| crystal | symmetry | system | method | result |
|---|---|---|---|---|
| BSbO4 | F-43m | - | DFT (PBEsol) | ε$_s$ 6 |
| Be$_2$CdS$_2$Se | #44 | -1.6% [100] uniaxial strain | r2SCAN meta-GGA | energy difference ΔE with respect to the unstrained lattice 1.677 meV per atom; longitudinal stress in uniaxial tension (+) or compression (−) -1.862 GPa |